DFT results

P21/c monoclinic phase of HfO2 with Ba dopants at 6.25% of cation sites and charge-neutralizing O vacancies at 3.12% of sites, in-plane cell vectors of the polar phase's (111) plane scaled by +2% biaxial strain, own orientation of lowest energy, one special quasi-random Hf30Ba2O62 cell; HSE06 on r²SCAN+rVV10 geometries (remark: not checked against measurements; the monoclinic phase is strongly distorted); energy relative to the polar Pca21 film: -0.9 meV per formula unit